Computed values

When Ga<sub>2</sub>NbNi<sub>3</sub> (P4/mmm, No. 123) is calculated with r²SCAN, the formation energy is -0.3 eV/atom. When Sc3Pt (Pnma) is calculated with r²SCAN, the formation energy is -0.8 eV/atom.